First-principles data

- Co diffusion along the Σ17 (410)[001] symmetric tilt grain boundary in fcc Cu: RPBE (remark: the same calculation in r2SCAN missed its lab check; may depend on the cell's width) Co interstitial/interstitialcy migration energy, [1-40] direction 1.11 eV